{"formula": "zinc orthoarsenite (Zn₃As₂O₆)", "sg": "Pbam", "xc": "DFT-r2SCAN", "electron self-trapping energy [eV]": 0.48, "depth of the self-trapped electron's level [eV]": 2.49, "depth of the level of an electron self-trapped on Zn [eV]": 0.00}
{"formula": "Mo₂O₁₁Ta₂", "sg": "R3̄m", "xc": "r²SCAN+rVV10", "electron self-trapping energy [eV]": 0.27, "depth of the self-trapped electron's level [eV]": 1.30, "self-trapping energy of an electron on a metal or metalloid [eV]": 0.27}
{"formula": "CsO₈ScW₂", "sg": "P3̄m1", "xc": "DFT-r2SCAN", "electron self-trapping energy [eV]": 0.44, "depth of the self-trapped electron's level [eV]": 2.00, "depth of the level of an electron self-trapped on W [eV]": 2.00}
{"formula": "thorium pyrophosphate (ThP₂O₇)", "sg": "P2₁2₁2₁", "xc": "DFT-r2SCAN", "electron self-trapping energy [eV]": 1.22, "depth of the self-trapped electron's level [eV]": 2.53, "depth of the level of an electron self-trapped on Th [eV]": 2.53}